First-principles data

## CaCoC (P42/mmc)
r2SCAN meta-GGA results
density: 3.77 g/cm³
energy above competing phases: 232 meV/atom
cohesive energy: 4.73 eV/atom
states at Fermi level: 0.03 per eV per atom

## Bi2MgMnO6 (R3)
r2SCAN+U results
density: 8.24 g/cm³
energy above competing phases: 11 meV/atom

## La2Ni5Cu12 (R-3m)
r2SCAN meta-GGA results
density: 8.59 g/cm³
energy above competing phases: 27 meV/atom
cohesive energy: 4.21 eV/atom
states at Fermi level: 0.44 per eV per atom

## La2ZnO4 (P42/ncm)
r2SCAN meta-GGA results
density: 6.87 g/cm³
energy above competing phases: 55 meV/atom
cohesive energy: 6.00 eV/atom

## Ge2Se3 (R-3m)
rev-vdW-DF2 results
density: 5.69 g/cm³
energy above competing phases: 23 meV/atom
states at Fermi level: 0.48 per eV per atom

## CaGe3Se4 (R3m)
r2SCAN+rVV10 results
density: 4.93 g/cm³
energy above competing phases: 53 meV/atom
cohesive energy: 3.86 eV/atom

## HfTiN (Pmn21)
r2SCAN meta-GGA results
density: 9.62 g/cm³
energy above competing phases: 50 meV/atom
cohesive energy: 6.64 eV/atom
states at Fermi level: 0.44 per eV per atom

## 2H-gallium(II) sulfide
rev-vdW-DF2 results
density: 3.87 g/cm³
energy above competing phases: -91 meV/atom
observed: density = 3.86 g/cm³ (hexagonal (lamellar))

## SrNiSn2 (Cmcm)
r2SCAN meta-GGA results
density: 6.54 g/cm³
energy above competing phases: -8 meV/atom
cohesive energy: 3.76 eV/atom
states at Fermi level: 0.49 per eV per atom

## Nb2CdC (P63/mmc)
r2SCAN meta-GGA results
density: 8.16 g/cm³
energy above competing phases: 39 meV/atom
cohesive energy: 5.79 eV/atom
states at Fermi level: 0.37 per eV per atom

## ZrFe3 (P63/mmc)
r2SCAN meta-GGA results
density: 7.51 g/cm³
energy above competing phases: 24 meV/atom
cohesive energy: 5.05 eV/atom
states at Fermi level: 0.50 per eV per atom

## spinel LiTi2O4 (Fd-3m)
r2SCAN meta-GGA results
density: 3.75 g/cm³
energy above competing phases: -11 meV/atom
cohesive energy: 6.29 eV/atom
states at Fermi level: 0.28 per eV per atom

## TiTa2C2 (C2/c)
r2SCAN meta-GGA results
density: 11.37 g/cm³
energy above competing phases: 121 meV/atom
cohesive energy: 7.90 eV/atom
states at Fermi level: 0.55 per eV per atom

## Zr2Fe3Si (P63/mmc)
r2SCAN meta-GGA results
density: 7.15 g/cm³
energy above competing phases: -4 meV/atom
cohesive energy: 5.46 eV/atom
states at Fermi level: 0.43 per eV per atom

## Dy2V2O7 (Fd-3m)
HSE06 hybrid DFT results
density: 7.23 g/cm³
energy above competing phases: 55 meV/atom

## antiperovskite Nd3PbN (Pm-3m), no spin
r2SCAN meta-GGA results
density: 8.57 g/cm³
states at Fermi level: 0.589 per eV per atom